{"compound": "Ga5MnZr", "space_group": "P4/mmm, No. 123", "method": "PBEsol+DMFT", "largest screened d-shell local moment in the paramagnetic phase [Bohr magnetons]": 1.047, "max. d-shell μ_inst [Bohr magnetons]": 2.155}
{"compound": "Ga2Pd3Mn", "space_group": "P4/mmm, No. 123", "system": "(110)-oriented surface, 6.6 Å film", "method": "PBEsol+DMFT", "largest screened d-shell local moment in the paramagnetic phase [Bohr magnetons]": 4.181, "max. d-shell μ_inst [Bohr magnetons]": 4.240}
{"compound": "Rh2SrO6", "space_group": "P-31m, No. 162", "system": "neutral vacancy on the O sublattice, 27-atom cell", "method": "PBEsol+DMFT", "largest screened d-shell local moment in the paramagnetic phase [Bohr magnetons]": 0.498, "max. d-shell μ_inst [Bohr magnetons]": 1.579}
{"compound": "IrCo4", "space_group": "I4/mmm", "method": "PBEsol+DMFT", "largest screened d-shell local moment in the paramagnetic phase [Bohr magnetons]": 0.856, "max. d-shell μ_inst [Bohr magnetons]": 1.633, "quasiparticle mass renormalisation": 2.152}
{"compound": "ScAlTiO5", "space_group": "Cmc21", "system": "F substituting for O (site 4 of 5), 1 in 30", "method": "PBEsol+DMFT", "largest screened d-shell local moment in the paramagnetic phase [Bohr magnetons]": 0.956, "max. d-shell μ_inst [Bohr magnetons]": 1.373}
{"compound": "fct PtCo", "system": "Cr at the Pt position, 25% Cr", "method": "PBEsol+DMFT", "largest screened d-shell local moment in the paramagnetic phase [Bohr magnetons]": 3.715, "max. d-shell μ_inst [Bohr magnetons]": 3.927}
{"compound": "PdRb2F5", "space_group": "P4/mmm, No. 123", "system": "neutral F self-interstitial, 32-atom cell", "method": "PBEsol+DMFT", "largest screened d-shell local moment in the paramagnetic phase [Bohr magnetons]": 0.365, "max. d-shell μ_inst [Bohr magnetons]": 1.123}
{"compound": "MnCrVGe", "space_group": "F-43m, No. 216", "system": "(110)-oriented surface, 4.1 Å film", "method": "PBEsol+DMFT", "largest screened d-shell local moment in the paramagnetic phase [Bohr magnetons]": 2.280, "max. d-shell μ_inst [Bohr magnetons]": 2.978}
{"compound": "K2NaMnCl6", "space_group": "I4/m", "system": "neutral K interstitial, 30-atom cell", "method": "PBEsol+DMFT", "largest screened d-shell local moment in the paramagnetic phase [Bohr magnetons]": 4.818, "max. d-shell μ_inst [Bohr magnetons]": 4.835}
{"compound": "AlNi8", "space_group": "I4/mmm, No. 139", "system": "(001)-oriented surface, 5.2 Å film", "method": "PBEsol+DMFT", "largest screened d-shell local moment in the paramagnetic phase [Bohr magnetons]": 0.523, "max. d-shell μ_inst [Bohr magnetons]": 1.029, "quasiparticle mass renormalisation": 2.938}
{"compound": "ordered FeGa0.25Al0.75", "space_group": "Pmmm, No. 47", "system": "Ni at the Fe position (next to 6 Al and 2 Ga), 1 in 16", "method": "PBEsol+DMFT", "largest screened d-shell local moment in the paramagnetic phase [Bohr magnetons]": 0.757, "max. d-shell μ_inst [Bohr magnetons]": 1.808}
{"compound": "TiMnSb", "space_group": "Pnma", "system": "(001) surface, 11.7 Å film", "method": "PBEsol+DMFT", "largest screened d-shell local moment in the paramagnetic phase [Bohr magnetons]": 3.764, "max. d-shell μ_inst [Bohr magnetons]": 3.849}
{"compound": "CrN", "space_group": "I4/m, No. 87", "system": "(100)-oriented surface, 11.2 Å film", "method": "PBEsol+DMFT", "largest screened d-shell local moment in the paramagnetic phase [Bohr magnetons]": 2.307, "max. d-shell μ_inst [Bohr magnetons]": 2.809}
{"compound": "AgAuMn", "space_group": "I4mm, No. 107", "system": "(110)-oriented surface, 9.4 Å film", "method": "PBEsol+DMFT", "largest screened d-shell local moment in the paramagnetic phase [Bohr magnetons]": 3.979, "max. d-shell μ_inst [Bohr magnetons]": 4.037}
{"compound": "Ru2MnNb", "space_group": "P4/mmm, No. 123", "method": "PBEsol+DMFT", "largest screened d-shell local moment in the paramagnetic phase [Bohr magnetons]": 3.480, "max. d-shell μ_inst [Bohr magnetons]": 3.672}
{"compound": "Co3Rh3Mo2", "space_group": "P-6m2, No. 187", "method": "PBEsol+DMFT", "largest screened d-shell local moment in the paramagnetic phase [Bohr magnetons]": 0.417, "max. d-shell μ_inst [Bohr magnetons]": 1.798}
{"compound": "Au2Ti", "space_group": "I4/mmm, No. 139", "system": "Fe at the Ti position, 1 in 9", "method": "PBEsol+DMFT", "largest screened d-shell local moment in the paramagnetic phase [Bohr magnetons]": 2.790, "max. d-shell μ_inst [Bohr magnetons]": 2.879}
{"compound": "Co4Fe3", "system": "(001) thin film, about 10 Å thick ({100} on the underlying cubic axes), with Ni for the outermost Co", "method": "PBEsol+DMFT", "largest screened d-shell local moment in the paramagnetic phase [Bohr magnetons]": 2.388, "max. d-shell μ_inst [Bohr magnetons]": 2.653}
{"compound": "Ti2Nb2C3", "space_group": "C2/m", "method": "PBEsol+DMFT", "largest screened d-shell local moment in the paramagnetic phase [Bohr magnetons]": 0.050, "max. d-shell μ_inst [Bohr magnetons]": 1.676, "quasiparticle mass renormalisation": 1.083}
{"compound": "MoTiCN", "space_group": "P63mc, No. 186", "system": "P at the N position, 1 in 8", "method": "PBEsol+DMFT", "largest screened d-shell local moment in the paramagnetic phase [Bohr magnetons]": 0.247, "max. d-shell μ_inst [Bohr magnetons]": 1.736}
{"compound": "Ga2TiF8", "space_group": "C2/m, No. 12", "system": "Ge at the Ga position, 1 in 6", "method": "PBEsol+DMFT", "largest screened d-shell local moment in the paramagnetic phase [Bohr magnetons]": 0.981, "max. d-shell μ_inst [Bohr magnetons]": 1.272}
{"compound": "Ni2As", "space_group": "Fm-3m, No. 225", "method": "PBEsol+DMFT", "largest screened d-shell local moment in the paramagnetic phase [Bohr magnetons]": 0.098, "max. d-shell μ_inst [Bohr magnetons]": 1.003}
{"compound": "GaFe5Ge2", "space_group": "I4/mmm, No. 139", "system": "neutral Ge antisite on the Ga site, 32-atom cell", "method": "PBEsol+DMFT", "largest screened d-shell local moment in the paramagnetic phase [Bohr magnetons]": 2.300, "max. d-shell μ_inst [Bohr magnetons]": 2.573}
{"compound": "CoMnTe2", "space_group": "P-4m2, No. 115", "method": "PBEsol+DMFT", "largest screened d-shell local moment in the paramagnetic phase [Bohr magnetons]": 3.182, "max. d-shell μ_inst [Bohr magnetons]": 3.437}
{"compound": "corundum-type In2O3", "system": "Cu at the In position, 25% Cu", "method": "PBEsol+DMFT", "largest screened d-shell local moment in the paramagnetic phase [Bohr magnetons]": 1.602, "max. d-shell μ_inst [Bohr magnetons]": 1.687}
{"compound": "CoLaAs2", "space_group": "C2/m, No. 12", "system": "Cu at the Co position, 1 in 8", "method": "PBEsol+DMFT", "largest screened d-shell local moment in the paramagnetic phase [Bohr magnetons]": 0.531, "max. d-shell μ_inst [Bohr magnetons]": 1.481}
{"compound": "NiAuSb", "space_group": "F-43m, No. 216", "system": "(110)-oriented surface, 4.2 Å film", "method": "PBEsol+DMFT", "largest screened d-shell local moment in the paramagnetic phase [Bohr magnetons]": 0.137, "max. d-shell μ_inst [Bohr magnetons]": 0.974, "quasiparticle mass renormalisation": 1.313}
{"compound": "ZnCr2C", "space_group": "R-3m, No. 166", "system": "(11-20)-oriented surface, 5.6 Å film", "method": "PBEsol+DMFT", "largest screened d-shell local moment in the paramagnetic phase [Bohr magnetons]": 3.383, "max. d-shell μ_inst [Bohr magnetons]": 3.638}
{"compound": "Pt3CoCa2Si4", "space_group": "P-4m2, No. 115", "system": "neutral Ca self-interstitial, 30-atom cell", "method": "PBEsol+DMFT", "largest screened d-shell local moment in the paramagnetic phase [Bohr magnetons]": 0.256, "max. d-shell μ_inst [Bohr magnetons]": 1.387}
{"compound": "Ga6Mn5", "space_group": "Immm, No. 71", "system": "(001)-oriented surface, 11.8 Å film", "method": "PBEsol+DMFT", "largest screened d-shell local moment in the paramagnetic phase [Bohr magnetons]": 3.552, "max. d-shell μ_inst [Bohr magnetons]": 3.683}
{"compound": "AuNiMn4N2", "space_group": "P-6m2, No. 187", "system": "(11-20)-oriented surface, 5.6 Å film", "method": "PBEsol+DMFT", "largest screened d-shell local moment in the paramagnetic phase [Bohr magnetons]": 3.643, "max. d-shell μ_inst [Bohr magnetons]": 3.808}
{"compound": "GaMn2Ta", "space_group": "P4/mmm, No. 123", "system": "Li at the Ga position, 1 in 8", "method": "PBEsol+DMFT", "largest screened d-shell local moment in the paramagnetic phase [Bohr magnetons]": 1.401, "max. d-shell μ_inst [Bohr magnetons]": 2.345}